Simulation summary

Task: estimate the r²SCAN result for RhAl (Pm-3m) (under (112)[-1-11] shear, all other stress components relaxed).
Answer: ΔV/V_0 at shear strain γ = 1.4% 0.0 %, ΔV/V_0 at shear strain γ = 3.5% 0.1 %, ΔV/V_0 at shear strain γ = 7% 0.3 %, ΔV/V_0 at shear strain γ = 10.5% 0.6 %, ΔV/V_0 at shear strain γ = 14% 0.9 % and ΔV/V_0 at shear strain γ = 17.5% 1.2 %

Q: What does r2SCAN+rVV10 give for a free-standing (110) film of 10 cation layers cut from rock salt (Fm-3m) GaN (bare) (remark: not checked against measurements; only metastable; rough)?
A: The ΔE(S→T) is 1.5 eV.

Q: What does ωB97M-V//ωB97X-D3(BJ) give for gaseous Rh(hfac) (name: (hexafluoroacetylacetonato)rhodium) (remark: a ground state's spin is unsure; spin-contaminated)?
A: The ΔE_relax (anion, neutral geometry → anion geometry) is -0.09 eV.

Task: estimate the r2SCAN on HSE06 geometries result for the O-O pair (O_i–O_i) in alpha-quartz SiO2 (P3221) (charge +1, spin 1/2, about C2 symmetry, nucleus: O with 2 Si at 1.62 to 1.63 Å, 2.57 Å from the atom with the most spin, mean of 2 alike).
Answer: oxygen-17 quadrupole coupling constant (QCC) -5.37 MHz and Voronoi spin population of the atom 0.015 electrons

Q: What does one-shot HSE06 on r2SCAN+rVV10 orbitals and geometries give for brookite TiO2(001) (Pbca, free-standing slab, 6 cation layers) (indices referred to a 9.2 × 5.4 × 5.1 Å cell, 2 O adsorbed as peroxide per 50 Å² surface cell on each side) (remark: not checked against measurements; the k-mesh can miss a band edge)?
A: The ionisation energy I measured to the upper of the slab's two vacuum levels is 7.61 eV and the ionization energy of the surface with the lower vacuum level is 7.53 eV.

Q: What does r²SCAN give for Al-doped Σ13 (320)[001] symmetric tilt grain boundary in fcc Cu (one solute per 0.69 nm² of boundary area) (remark: only its sign was checked against measurements)?
A: The ΔW_sep per solute atom (Rice-Wang), as-cleaved solute site, negative for embrittlement is 0.14 eV and the Δ(2γ_int), solute left at its as-cleaved site is 0.03 J m-2.

Q: What does B3LYP-D4/C-PCM give for the first intermediate in the aqueous cleavage of the Al-O bond of Al(OH)2(H2O)-OSi(OH)3 (a cluster model of a silicate of Al) by NH2OH (by its O) (3 further explicit waters, etchant at 1 mol/L, a path on which the metal first binds the new group; at this point: with the bond whole and a new group other than water on the metal)?
A: The Al–O distance to the leaving group is 1.736 Å.

Q: What does LAK on r2SCAN geometries give for bulk SiGe (F-43m) in which 1.56% of the silicon sites are occupied by antimony (impurity density 3.7×10²⁰ cm⁻³) (atomically ordered alloy, neutral dopants on a regular lattice, r2SCAN cell of the dopant-free crystal, SOC off) (remark: the same calculation in HSE06 missed its lab check)?
A: The calculated bandgap shift of the undoped host with the same number of added electrons and a uniform compensating background is -0.001 eV, the conductivity effective mass of the undoped host with an equal electron concentration in jellium is 0.338 m₀ and the unscreened plasma energy ħω_p of the undoped host at the same electron density in jellium is 1.22 eV.

Task: estimate the ωB97M-V//ωB97X-D3(BJ) result for gaseous ZnEt(NCMe) (name: (acetonitrile)(ethyl)zinc) (remark: not checked against measurements).
Answer: AEA (anion consists of loosely bound fragments) 1.11 eV

Q: What does r2SCAN with semicore states give for an O atom (bonded to 3 In and 1 Ga at 1.82 to 2.49 Å) in a-InGaO (In:Ga = 1:2) (quenched, defect-free, sample ID 1) (remark: such values missed their lab check; a learned potential made the glass)?
A: The NQCC C_Q for ¹⁷O is -1.52 MHz.

Task: estimate the RPBE//r2SCAN+rVV10 result for the reaction Al(OCH3)2* + F* + Si(CH3)3(OCH3)(g) → Al(OCH3)3* + SiF(CH3)3(g) at a top Al atom (originally bonded to 4 F and 2 O) on AlOF (amorphous) (on a reconstructed surface, cell area 1.39 nm²) (remark: not checked against measurements; one site of one small amorphous model).
Answer: ΔE_rxn for the ligand-uptake step 0.10 eV

Q: What does RPBE give for the coincidence interface of Al(111) with N-terminated TiN(111) (13:12 coincidence cell, rotation angle 16.1°, TiN strained by -1.7% and -1.7%) (remark: not checked against measurements; an idealized interface; the clean interface may be only metastable)?
A: The work of cleavage in Al, interfacial layer retained at the interface is 1.77 J m-2.